near-interface H-decorated C_Si defect in the polar-face SiO2/4H-SiC stack, 1.4 Å deep in 4H-SiC, interface 2, C-face (000-1) 4H-SiC/SiO2 by HSE06 (remark: one site in one model) => net spin magnetic moment in charge state 0 1 μ_B, largest atomic Hirshfeld spin population, on C, charge state 0 0.43 μ_B